Simulation summary

Task: estimate the DFT-r2SCAN result for dissolved Ag in Ni3Si in Pm-3m (rich limits set by the pure elements or spontaneous vacancies, ignoring other compounds) (remark: this method missed its lab check; this route is in doubt).
Answer: Q (V_Ni mechanism, equilibrium, Ni-rich, from the most stable site) 2.80 eV and equilibrium activation energy for diffusion by the Ni vacancy mechanism, relative to its most stable site (Si-rich limit) 1.91 eV

Q: What does optB86b-vdW on r2SCAN geometries give for dissolved Os in NiSi2 in Fm-3m (rich limits set by the pure elements or spontaneous vacancies, ignoring other compounds) (remark: the same calculation in r2SCAN missed its lab check)?
A: The Q (V_Ni mechanism, equilibrium, Ni-rich, from the most stable site) is 6.27 eV and the equilibrium activation energy for diffusion by the Ni vacancy mechanism, relative to its most stable site (Si-rich limit) is 5.29 eV.

Task: estimate the RPBE on r2SCAN geometries result for solute La atoms in dinickel silicide in Pnma (chemical-potential range limited by precipitation of the pure elements or by vacancies forming spontaneously, without other compounds as competing phases) (remark: the same calculation in r2SCAN missed its lab check; this route is in doubt).
Answer: Q (V_Ni mechanism, equilibrium, Ni-rich, from the most stable site) 3.90 eV and equilibrium activation energy for diffusion by the Ni vacancy mechanism, relative to its most stable site (Si-rich limit) 0.99 eV

Q: What does optB86b-vdW on r2SCAN geometries give for solute Sb atoms in Al<sub>3</sub>Ni<sub>2</sub> in P-3m1 (chemical-potential range limited by precipitation of the pure elements or by vacancies forming spontaneously, without other compounds as competing phases) (remark: the same calculation in r2SCAN missed its lab check; may not be converged with the cell's size; this route is in doubt)?
A: The Q (V_Ni mechanism, equilibrium, Ni-rich, from the most stable site) is 6.68 eV and the equilibrium activation energy for diffusion by the Ni vacancy mechanism, relative to its most stable site (Al-rich limit) is 2.56 eV.